DFT results

According to r2SCAN+rVV10, the reaction Ge-Ge + H2 → Ge-H + H-Ge of one molecule with one Ge-Ge bond in a-GeSe (at one 2.52 Å bond picked as typical, with the attacked Ge bonded to 4 Ge, and the leaving Ge to 2 Se and 2 Ge at angles of 85°, 114° and 120° to the bond, with the molecule beside it, before it reacts) (remark: a learned potential made the glass) has a distance between the attacked and leaving Ge atoms of 2.53 Å, a Ge–H attack distance (target atom to the attacking atom of the molecule) of 3.90 Å, a distance between the attacking H of the molecule and the transferred H of 0.75 Å and a d(Ge_leaving–H_transferred) of 3.73 Å.
At the r2SCAN+rVV10//rev-vdW-DF2 level, the reaction CH3CH2I* → CH2CH2I* + H* on Ru(0001) precovered with 2.9 CH2CHCH2 per nm² (1.02 nm² cell) (remark: not checked against measurements; an adsorbed state may be short-lived) shows a ΔE<sub>rxn</sub> (species adsorbed separately) of 0.14 eV.
At the r2SCAN+rVV10 level, the etch step (*N)2Si(OH)2 + H2O(g) → (*N)Si(OH)3 + *NH (H2O breaking the Si-N back bond; once the site has reacted with 1 H2O; the site also has a dative bond to *NH2) on β-Si<sub>3</sub>N<sub>4</sub>(0001) slab capped with 6.0 OH/nm² and 6.0 NH/nm² (1.50 nm² surface cell) (remark: the surface is metastable, as it has a lower form; charges from the smooth valence density) shows a total QTAIM charge of the gas-derived atoms at the transition state of -0.11 e.
At the rev-vdW-DF2 level, an ordered monolayer of C6H6O (R-OH → RO* + H*, R = phenyl, H* on a surface anion) on unmodified RuO<sub>2</sub> (110) surface (coverage 2.55 molecules nm⁻², 1 per surface cell) (remark: this kind of calculation missed its lab check; r2SCAN+rVV10's magnetism here may be an artefact; such changes were mostly too negative; without spin, though the layer may be magnetic) shows a work-function modification Δϕ due to the coating of -0.79 eV.
According to r2SCAN, an O atom (bonded to 2 Ga and 1 Zn; 3.72 Å from the defect) at interstitial H (charge +1; as a hydroxyl; nearest metals Zn at 2.3 Å, Zn at 2.4 Å, Zn at 2.5 Å, Ga at 2.8 Å and Zn at 2.8 Å) in amorphous InGaZnO_x (In/Ga/Zn molar ratio 1/3/6) (remark: not checked against measurements; a learned potential made the glass; without the cell's charged background, about 0.2 eV higher per unit of positive charge; with the core hole its sign may differ) has an O 1s binding energy shift without final-state effects, relative to the O average in the defect-free film of 0.48 eV and an initial-state oxygen 1s core-electron binding energy minus that of the same atom without the defect of 0.03 eV.
At the HSE06 on r2SCAN geometries level, an O atom (bonded to 1 Ga and 2 Zn; 3.56 Å from the defect) at interstitial H (charge +1; as a hydroxyl; nearest metals Ga at 2.3 Å, Zn at 2.3 Å, Ga at 2.6 Å, Ga at 2.7 Å and Ga at 2.8 Å) in a-GaZnO (Ga:Zn = 5:1) (remark: such values missed their lab check; a learned potential made the glass; includes a lasting rearrangement of the glass) shows a ¹⁷O quadrupole coupling constant (C_Q) of 4.87 MHz.
According to PBEsol on r2SCAN geometries, one impact of a neutral 25 eV Cl atom on p(2×2)-reconstructed Si(100) (initially bare, buckled dimers) after an uptake of 13.5 F atoms nm⁻² (incident along the surface normal, aim point 0.1 Å from the topmost Si, trajectory 1.30 Å from one F (0.8 Å above the top) and 1.50 Å from another F (0.6 Å above the top), T = 0 K) (remark: not checked against measurements; one trajectory, not a mean) has a residual energy change of the relaxed slab with the Cl and everything it emitted, at rest, versus the pristine slab and the isolated projectile of -0.30 eV.
At the HSE06 level, Ni adatom (on Se face) on free-standing Janus 2H-MoSSe monolayer (remark: a hybrid suits the metal reservoir poorly; not checked against measurements) shows a ΔH<sub>f</sub>(q = 0) vs fcc Ni of 1.94 eV.
According to RPBE-D3//r2SCAN+rVV10, ZrCl<sub>4</sub> adsorbed on bare C(100)-(2×1), symmetric-dimer reconstruction (undissociated, 0.99 molecules/nm²) (remark: the same calculation in r2SCAN+rVV10 missed its lab check; partly dissociated, with a bond stretched by over 18%) has an E<sub>slab</sub>+ads − E<sub>slab</sub> − E<sub>ads</sub>,free of -1.15 eV.
At the RPBE level, WC (P-6m2) (WC-type structure, under a constant hydrostatic pressure of 8 GPa, in shear on (0001) along [1-100], other stresses relaxed, stress and strain counted from the hydrostatic state) (remark: not checked against measurements) shows a τ<sub>ideal</sub> (true shear stress, first peak) of 35.8 GPa and an engineering shear strain at peak shear stress of 15.7 %.
According to LAK on r2SCAN geometries, an O atom (bonded to 3 Ga at 1.82 to 1.98 Å) in amorphous Ga<sub>2</sub>O<sub>3</sub> (defect-free, melt-quenched sample 8) (remark: such values missed their lab check; a learned potential made the glass) has a ¹⁷O quadrupole coupling constant (C_Q) of 5.46 MHz.
At the LDA level, a bilayer of SnSSe (S-Sn-Se from the bottom) on HfSe2 in AbC AcB stacking (sites lettered from the bottom, anions in capitals, strained to a common lattice) (remark: not checked against measurements; rough, as the gap is nearly or fully closed) shows a vertical distance between the nearest atomic planes of adjacent layers of 2.824 Å, a potential step (top vacuum minus bottom vacuum) of 279.1 mV, a rigid-layer shear mode frequency of 17.1 cm⁻¹ and a rigid-layer breathing mode frequency of 31.8 cm⁻¹.
According to HSE06, Mg on Hf's site next to W on Hf's site in HfZrO4 (Pc) (polar orthorhombic phase, Hf and Zr in alternate (001) planes, charge -1, spin 1/2, about C1 symmetry, nucleus: Mg with 6 O at 2.07 to 2.26 Å, part of the defect, 3.64 Å from the atom with the most spin) (remark: the isotropic part lacks core polarization) has a ²⁵Mg principal hyperfine coupling constant of smallest magnitude of 0.10 MHz, an intermediate-magnitude principal value of the ²⁵Mg hyperfine tensor of 0.10 MHz and a magnesium-25 hyperfine interaction along the principal axis of strongest coupling of -0.19 MHz.
At the rev-vdW-DF2 level, an ordered monolayer of the carboxylic acid C13H10O2 (R-COOH → RCOO* + H*, R = biphenyl-4-yl, H* on a surface anion) on unmodified AlN (10-10) surface (coverage 4.32 molecules nm⁻², 2 per surface cell) (remark: this kind of calculation missed its lab check; such changes were mostly too negative) shows a work function shift ΔΦ on coating (vacuum-level step, excluding band bending) of -1.41 eV.
At the r2SCAN level, an ordered alloy with As on 1 of 16 W sites in W (Im-3m) (neutral W15As cell of symmetry Pm-3m, in tension along [100], other stresses relaxed) shows a spacing of the W-W neighbours stretched most by the load at 0% strain in tension of 3.169 Å, a spacing of the W-W neighbours stretched most by the load at 1% strain in tension of 3.203 Å, a spacing of the W-W neighbours stretched most by the load at 2.5% strain in tension of 3.253 Å, a spacing of the W-W neighbours stretched most by the load at 5% strain in tension of 3.338 Å, a spacing of the W-W neighbours stretched most by the load at 7.5% strain in tension of 3.424 Å and a spacing of the W-W neighbours stretched most by the load at 10% strain in tension of 3.512 Å.
According to optB88-vdW on rev-vdW-DF2 geometries, an ordered monolayer of the phosphonic acid C2H7O3P (R-PO(OH)2 → RPO3H* + H*, R = ethyl, H* on a surface anion) on bare wurtzite ZnO(10-10) (2.39 molecules per nm², 2 per cell) (remark: not checked against measurements; protons moved, so the layer isn't quite the equation's product) has a ΔE<sub>rxn</sub> per molecule (vs uncoated surface + gas, negative if favourable) of -3.65 eV.
According to harmonic transition-state theory on RPBE//rev-vdW-DF2, the reaction MoH2Cp2* → MoH2(cyclo[CCHCHCHCH])(Cp)* + H* on Mo(110) (remark: an adsorbate's ring lies on the surface, and has nearly left its metal; it probably has a faster way to split) has a base-10 logarithm of the forward reaction rate constant in s⁻¹ at 200 °C of 3.8, a base-10 logarithm of the forward reaction rate constant in s⁻¹ at 300 °C of 5.4, a base-10 logarithm of the forward reaction rate constant in s⁻¹ at 400 °C of 6.6 and a log10 of the reverse reaction rate per site in s⁻¹ at unit coverages and 300 °C of -3.2.
According to r2SCAN, Cl diffusion along the coincidence interface of Cu(111) with Al-terminated α-Al2O3(0001) (matched at 13:4 surface cells, rotated by 13.9°, Al2O3 strained by -4.2% and -4.2%) (remark: this method missed its lab check; an idealized interface; the cell's two interfaces act on each other across the thin layer) has a Cl–V pair migration energy along [-101] (Cu sites) of 1.69 eV and a Cl–V pair migration energy along [1-21] (Cu sites) of 1.69 eV.
According to rev-vdW-DF2, the band of the Si-O stretch of O bonded to Hf and Si (one mode per cell) at the reacting site before the step O-Hf(C5H5)(OH)2* + H2O → O-Hf(OH)3* + CpH (earlier: HfCp(NMe2)3 binds at O-H and loses NMe2 as HNMe2, then H2O replaces the grafted group's NMe2 with OH, releasing HNMe2 (twice)) on α-cristobalite SiO<sub>2</sub>(101) with a single-silanol density of 4.9 nm⁻² (cell area 1.6 nm²) (remark: not checked against measurements) has an I<sub>IR</sub> per cell (E ⊥ surface) of 370 km/mol.
According to r2SCAN ΔSCF on r2SCAN+rVV10 geometries, a C atom (in C6H16NSi; bonded to H, N and 2 C; one of 2 alike) of reacted SiH3(NiPr2) (split into C6H16NSi (on O) and H (on Hf)) on HfO<sub>2</sub>(-111) (monoclinic, clean surface) (surface coverage 0.76 nm⁻²) (remark: not checked against measurements; other products may be lower) has a core-level C 1s binding-energy shift (relative to C bonded to H, N and 2 C in gaseous SiH3(NiPr2)) of -0.23 eV.
According to RPBE on r2SCAN geometries, interstitial La in Ta4N5 (I4/m) (remark: not checked against measurements; it pushes an atom of Ta off its site) has a solution energy of La relative to bulk La of 2.63 eV.
According to ωB97M-V/C-PCM//B3LYP-D4, the aqueous cleavage of the Ga-N bond of GaCl2(H2O)-NHGa(OH)2(H2O) (a cluster model of GaN) by HF2⁻ (3 further explicit waters, etchant at 1 mol/L, an alternative to the lowest path found, a path on which the metal first binds the new group) (remark: this method missed its lab check; the metal has fewer neighbors than in many solids, so may react far more easily than its film; the metal may hold too few waters; ωB97M-V's barriers on metals are below measured ones; forms with a further bridge, which can be much lower, were left out) has a Gibbs energy of activation at 25 °C taken as the largest increase from the reactants or any preceding minimum of 51.4 kJ mol⁻¹.
At the r2SCAN+rVV10 level, a shorted metal-ferroelectric-metal structure of Pca2_1 Hf<sub>0.5</sub>Zr<sub>0.5</sub>O<sub>2</sub>(001) with O-terminated RuO<sub>2</sub>(100) as top and bottom electrodes (8 cation planes thick, ordered alloy, rutile RuO2 strained to fit the film, abrupt single-domain model, polarization counted from cubic fluorite, with 1 O added for each outermost cation at its top interface, polarized toward the top interface, at the interface that the polarization points away from) (remark: not checked against measurements) shows an areal density of Hf(film)–Ru(electrode) contacts of 7.6 per nm², a shortest contact distance between film Hf and electrode Ru atoms of 3.01 Å and an avg. contact length, film Hf to electrode Ru of 3.42 Å.
According to r2SCAN with HSE06 band edges, Sc on the Cu site (ScCu) in red copper oxide (Pn-3m) (remark: spin-orbit coupling matters here, and is left out; less sure for a partly filled d or f shell; may be too deep; only probably shallow) has an E(+/0) - E<sub>VBM</sub> of 1.82 eV and an E<sub>CBM</sub> - E(+/0) of 0.21 eV.
According to PBEsol ΔSCF on r2SCAN+rVV10 geometries, an F atom (bonded to Si, and to Zr of the surface; F-Si 1.67 Å, F-surface Zr 2.35 Å) of intact adsorbed SiF4 on ZrO<sub>2</sub>(-111) (monoclinic, clean surface) (surface coverage 0.75 nm⁻²) (remark: its lab check passed, but had no case like this; at best metastable, as a reacted form is lower) has a F 1s BE (vs. E<sub>vac</sub> of the adsorbate-free surface, one-point calibration to experiment) of 691.73 eV.
According to r2SCAN, one N atom replacing one O atom in amorphous Ga-Zn oxide (Ga:Zn atomic ratio 1:5) (at an O site with original Zn–O bond lengths of 1.85, 1.94, 2.02 and 2.44 Å) (remark: a learned potential made the glass; not checked against measurements, and a related check on crystals missed; a single hole may be bound too weakly; one site in one model; includes a lasting rearrangement of the glass) has an effective two-electron correlation energy (U_eff) of 0.06 eV.
According to ωB97M-V//ωB97X-D3(BJ), the gas-phase dissociation Y(NMe2)3⁺ → Y(NMe2)2 + NMe2⁺ (rearranged) (remark: not checked against measurements) has a ΔE<sub>diss</sub>(0 K) of 2.47 eV.
According to harmonic transition-state theory on r2SCAN+rVV10//rev-vdW-DF2, PtF<sub>6</sub>* ⟶ PtF<sub>5</sub>* + F* on a 5.7 nm⁻² Cl-precovered, Si-terminated PtSi(011) surface (b < a < c) (surface cell area 1.58 nm²) (remark: the same calculation in rev-vdW-DF2 missed its lab check on clean surfaces' barriers; the surface itself rearranges; the layer rearranges into a higher form than its reference, and a lower one may exist; an adsorbed state may be short-lived; no saddle, as the path falls straight to the products; may be too fast, as any rise to the separated fragments isn't counted; further bonds break past the saddle) has a base-10 logarithm of the forward reaction rate constant in s⁻¹ at 200 °C of 12.7, a base-10 logarithm of the forward reaction rate constant in s⁻¹ at 300 °C of 12.7 and a base-10 logarithm of the forward reaction rate constant in s⁻¹ at 400 °C of 12.8.
According to r2SCAN on r2SCAN+rVV10 geometries, I41/amd TiO<sub>2</sub> (anatase) as a freestanding (101) slab 6 cation layers thick (p(2×1), clean surfaces, 2 substitutional Al at Ti sites with 1 O vacancy per 39 Å² cell, dopants in the surface cation layer) (remark: the same calculation in r2SCAN+rVV10 missed its lab check) has a dopant site energy relative to the mid-film position (negative = more stable) of -0.088 eV per Al.
According to RPBE on r2SCAN geometries, Mg on the Si site (MgSi) in niobium disilicide (P6<sub>2</sub>22) (remark: not checked against measurements) has a solution energy of Mg relative to bulk Mg and bulk Si of 1.38 eV.
According to r2SCAN, Rh(Ge) Σ11 (113)/[1-10] symmetric tilt grain boundary, fcc Rh host with Ge at the boundary (most stable site, solute coverage of 1 atom per 0.84 nm²) has a closest Ge-Rh separation at the solute atom of 2.47 Å, a Bader charge on the Ge solute atom of 0.47 e and a Voronoi volume of the Ge solute of 13.9 Å³.
At the DD-PBE0 on r2SCAN geometries level, an additional iridium atom in the amorphous TiO<sub>2</sub> matrix (average of the lowest-energy sites of the cells) (remark: not checked against measurements; a learned potential made the glass) shows an E(3+/+) - E<sub>VBM</sub> of 2.87 eV.